DFT results

O_i in an Mo(110)/a-Al2O3/Mo(110) stack (distance 3.8 Å to the electrode's outermost atomic plane, interface 1, in the a-Al2O3 layer, 8.9×10¹³ cm⁻²) was studied in r2SCAN (remark: one site in one model; includes another atom's leaving its site), where its number of Bader electrons that the electrode gains from the defect equals -1.37, its Bader charge of the O atom equals -1.73 e and its length of the O atom's shortest bond, to Al equals 1.76 Å. MoSi2 in I4/mmm (C11b structure, in shear on (010) along [100], other stresses relaxed) was studied in RPBE (remark: past the first instability in r2SCAN), where its true shear stress (at 17.5% shear strain) equals 26.7 GPa, its true shear stress (at 21% shear strain) equals 29.4 GPa, its true shear stress (at 24.5% shear strain) equals 31.1 GPa, its true shear stress (at 28% shear strain) equals 31.7 GPa, its true shear stress (at 31.5% shear strain) equals 31.1 GPa and its true shear stress (at 35% shear strain) equals 6.76 GPa. Within DLPNO-CCSD(T)/CBS//B3LYP-D4 plus ωB97M-V/SMD solvation, Si-H bond breaking in SiH2F-H (etch species: OH⁻, solvent: water) (3 additional explicit water molecules, 1 M etchant, associative mechanism) (remark: this method missed its lab check) is found to have a Gibbs energy barrier at 25 °C (largest rise from the reactants or any minimum reached first) of 61.7 kJ/mol and a log10 of the Eyring rate per bond in s⁻¹ (25 °C, 1 mol/L of etchant) of 2.0. Within r2SCAN+rVV10, an isolated slab with 8 metal-atom layers built from bulk ferroelectric Pca21 Hf0.5Zr0.5O2 in the (101) orientation (polar axis along c, alternating Hf/Zr layers, 3 OH⁻ added to the positive face and 3 H⁺ to the negative face per 1×2 cell (74 Å²)) (remark: not checked against measurements) is found to have an energy of the crystal that it was cut from relative to the bulk monoclinic (P21/c) phase of 38.7 meV per cation.